Calculated properties

molecular H$_{2}$ at an interstitial site in a-In-Zn-O (In:Zn atomic ratio 1:3), mean of void-adjacent sites by HISS + transition-state theory with r2SCAN prefactors (remark: a learned potential made the glass; not checked against measurements) → lg of the lowest-barrier H$_{2}$ → metal–H + hydroxyl rate in s⁻¹, 0 charge state, 100 °C 7.4, lg of the lowest-barrier H$_{2}$ → metal–H + hydroxyl rate in s⁻¹, 0 charge state, 250 °C 8.7, lg of the lowest-barrier H$_{2}$ → metal–H + hydroxyl rate in s⁻¹, 0 charge state, 400 °C 9.5
O-vacancy defect in an a-Ga-Zn-O film composition of Ga:Zn = 1:5 (atomic), averaged over sites by r2SCAN + transition-state theory (remark: a learned potential made the glass; not checked against measurements) → base-10 logarithm of the transition-state-theory rate (per second) for the lowest-barrier vacancy hop, q = +2, 100 °C 2.9, base-10 logarithm of the transition-state-theory rate (per second) for the lowest-barrier vacancy hop, q = +2, 250 °C 5.8, base-10 logarithm of the transition-state-theory rate (per second) for the lowest-barrier vacancy hop, q = +2, 400 °C 7.5
interstitial H in a non-crystalline In-Ga-Zn mixed oxide (In:Ga:Zn = 3:2:1 by moles of metal), averaged over sites by HISS + transition-state theory with r2SCAN prefactors (remark: a learned potential made the glass; not checked against measurements; only 14 of 32 sites gave a value; in r2SCAN it would probably ionise first at some sites; a larger cell would probably lower r2SCAN's barrier at some sites) → common logarithm of the jump frequency in s⁻¹, lowest-barrier step from H on a metal to a hydroxyl group, charge -1, 100 °C -1.0, common logarithm of the jump frequency in s⁻¹, lowest-barrier step from H on a metal to a hydroxyl group, charge -1, 250 °C 3.0, common logarithm of the jump frequency in s⁻¹, lowest-barrier step from H on a metal to a hydroxyl group, charge -1, 400 °C 5.3